DFT results

Q: What does r²SCAN give for hexagonal K2Ag (P6/mmm, hexagonal)?
A: The E_f is 0.2 eV atom⁻¹.

Task: estimate the r2SCAN+rVV10 result for orthorhombic Rb5SbO4Cl2 (Amm2, orthorhombic).
Answer: E_f -1.9 eV atom⁻¹

Task: estimate the r2SCAN+rVV10 result for monoclinic CsNaTiS3 (C2/c, monoclinic).
Answer: E_f -1.6 eV atom⁻¹

Task: estimate the r2SCAN+U result for tetragonal KCuCl2F (I4/mcm, tetragonal).
Answer: E_f -1.7 eV atom⁻¹

Q: What does r²SCAN give for cubic Fr2NaYbF6 (Fm-3m, cubic)?
A: The E_f is -3.4 eV atom⁻¹.

Q: What does r²SCAN give for LaNiGe2 (Cmmm)?
A: The E_f is -0.7 eV atom⁻¹.

Task: estimate the r²SCAN result for orthorhombic Hf2Ir3Al9 (Cmcm, orthorhombic).
Answer: E_f -0.8 eV atom⁻¹

Q: What does r²SCAN give for tetragonal Hf10NbAlSb4 (I422, tetragonal)?
A: The E_f is -0.5 eV atom⁻¹.